Calculated properties

1. bixbyite yttrium oxide, N<sub>O</sub>–Si<sub>Y</sub> complex, charge state 0, C1 symmetry: HSE06 at r2SCAN's lattice N–Si bond length at the defect 1.741 angstrom, average distance between the defect Si atom and 3 neighboring O atoms 1.722 angstrom